Computed values

We ran PBEsol on a (001)-oriented rhenium ditelluride surface (space group Pa-3) (slab thickness = 9.8 Å) and found that its E_surf is 0.7 J m-2.
We ran PBE on the (001) surface of RuNi2Si6 (space group Immm) (5.8 Å film) and found that its E_surf is 1.6 J m-2.
When a (010)-oriented ditantalum pentoxide surface (space group Cmmm) (slab thickness = 19.5 Å) is calculated with LAK (remark: doubtful: it includes the strain energy of another functional's geometry), the E_surf is 0.8 J m-2.
We ran PW91 on a (111)-oriented nickel diarsenide surface (space group Fm-3m) (slab thickness = 6.7 Å) (remark: doubtful: it includes the strain energy of another functional's geometry) and found that its E_surf is 0.6 J m-2.
We ran PBEsol on a (11-20)-oriented Hg2 Mg1 S2 Se1 surface (space group P3m1) (slab thickness = 4.2 Å) and found that its E_surf is 0.2 J m-2.
When a (0001)-oriented D019 Ti3Ga surface (space group P6_3/mmc) (slab thickness = 6.9 Å) is calculated with r²SCAN+SOC (remark: doubtful: it includes the strain energy of another functional's geometry), the E_surf is 2.1 J m-2.
When the (110) surface of TiWRuCu (space group P4mm) (6.6 Å film) is calculated with MACE-MPA-0 (machine-learned potential), the E_surf is 2.1 J m-2.
We ran r2SCAN on a (11-20)-oriented Mg1 S1 Sn1 Te1 surface (space group R3m) (slab thickness = 10.1 Å) (remark: doubtful: it includes the strain energy of another functional's geometry) and found that its E_surf is 0.3 J m-2.
We ran CHGNet 0.3.0+D3(BJ) (machine-learned potential) on a (100)-oriented antiferrodistortive strontium titanium trioxide surface (slab thickness = 11.0 Å) and found that its E_surf is 1.2 J m-2.
When a (010)-oriented silicon(IV) oxide surface (space group Cc) (slab thickness = 8.8 Å) is calculated with Tersoff (force field), the E_surf is 1.6 J m-2. In the lab, SiO2 (amorphous) shows a mean surface energy of 0.259 J/m² (296 K, heat of solution).
When a (100)-oriented barium zinc oxysulfide surface (space group Cmcm) (slab thickness = 3.9 Å) is calculated with revTPSS (remark: doubtful: it includes the strain energy of another functional's geometry), the E_surf is 0.5 J m-2.
When a (11-20)-oriented ordered Ga0.5Al0.5P surface (space group R3m) (slab thickness = 7.8 Å) is calculated with r2SCAN (remark: doubtful: it includes the strain energy of another functional's geometry), the E_surf is 1.0 J m-2.
We ran PBEsol on the (010) surface of ScTaPt2 (space group Amm2) (7.3 Å film) and found that its E_surf is 2.0 J m-2.
When a (110)-oriented L10 AuCu surface (slab thickness = 4.0 Å) is calculated with PBE (remark: doubtful: it includes the strain energy of another functional's geometry), the E_surf is 1.1 J m-2.
We ran PBEsol on a (10-10)-oriented zirconium(III) nitride surface (space group P6_3/mmc) (slab thickness = 8.3 Å) (remark: doubtful: it includes the strain energy of another functional's geometry) and found that its E_surf is 1.8 J m-2.
We ran MEAM (force field) on the (010) surface plane of Ni-Cu compound NiCu2 (space group Immm) (slab thickness = 3.6 Å) and found that its E_surf is 1.5 J m-2.